Ag₃SbS₄ [Pmn2₁], electrons in the conduction band by HSE06+SOC => Seebeck coefficient at 900 K (doping 1e+18 per cm³) -429 μV/K, Seebeck coefficient at 900 K (doping 1e+19 per cm³) -239 μV/K, Seebeck coefficient at 900 K (doping 1e+20 per cm³) -93 μV/K
YInSe₂ [R3̄m], electrons in the conduction band by r2SCAN+SOC (remark: The undoped crystal's own electrons and holes change the coefficient by 10 μV/K or more up to 10¹⁸ per cm³ at 900 K, and the second set's often at heavier doping and lower temperature too. Those values hang on the gap, and on giving electrons and holes the same relaxation time. r2SCAN usually makes a gap too narrow. HSE06 gives these bands a gap of 1.15 eV) => Seebeck coefficient at 900 K (doping 1e+18 per cm³) -340 μV/K, Seebeck coefficient at 900 K (doping 1e+19 per cm³) -567 μV/K, Seebeck coefficient at 900 K (doping 1e+20 per cm³) -378 μV/K, Seebeck coefficient at 900 K (doping 1e+21 per cm³) -189 μV/K
CuMgVO₄ [Cmcm] by DFT (r2SCAN) => mean phonon frequency (Cu) 106 cm-1, mean phonon frequency (Mg) 293 cm-1, mean phonon frequency (V) 394 cm-1, mean phonon frequency (O) 440 cm-1
Na5Zr2F13 [C2/m], holes by r2SCAN+SOC (remark: The holes are so heavy that they may hop rather than move in bands, which the calculation assumes) => Seebeck coefficient at 600 K (doping 1e+18 per cm³) 827 μV/K, Seebeck coefficient at 600 K (doping 1e+19 per cm³) 629 μV/K, Seebeck coefficient at 600 K (doping 1e+20 per cm³) 430 μV/K, Seebeck coefficient at 600 K (doping 1e+21 per cm³) 230 μV/K